DFT results

formula	symmetry	system	functional	remark	result
Mo substituting for Sc at the Σ5 (310)[001] symmetric tilt grain boundary in L12 Al3Sc	-	0.95 solute atoms per nm²	r2SCAN	-	shortest Mo-Al distance 2.71 Å; expansion normal to the boundary, relative to the clean one -0.04 Å
HfZrO4	Pc, No. 7	W substituting for Hf next to Ga substituting for Hf, polar orthorhombic phase, Hf and Zr in alternate (001) planes, charge -1, spin 1, about C1 symmetry, nucleus: Zr with 7 O at 2.08 to 2.29 Å, 3.38 Å from the atom with the most spin	HSE06	-	net spin on the atom (in its Voronoi cell) 0.006 electrons; net s spin on the atom (in its PAW sphere) 0.003 electrons; net d spin on the atom (in its PAW sphere) 0.005 electrons
silicon (100)-(2×1) surface with one OH group and one hydrogen atom per dimer and the groups lined up on one side of the row	-	band of the Si-H stretch of SiH bonded to three Si (one mode per cell) at the reacting site after the step O-H* + O-HfCl3* → (O)2HfCl2* + HCl (earlier: HfCl4 binds at O-H and loses Cl as HCl), slab model with a cell area of 1.2 nm²	r2SCAN+rVV10	the product may have lower forms	harmonic wavenumber 2154 cm-1; anharmonic wavenumber (Morse estimate) 2075 cm-1; harmonic wavenumber with D in place of H 1549 cm-1
HCOOH(a) → HCO(a) + OH(a) on chlorine-precovered molybdenum (321) at 7.2 Cl nm⁻²	-	periodic surface cell of 1.11 square nanometres	r2SCAN+rVV10//rev-vdW-DF2	not checked against measurements; the layer rearranges into a higher form than its reference, and a lower one may exist	reaction energy (each species adsorbed separately) -1.58 eV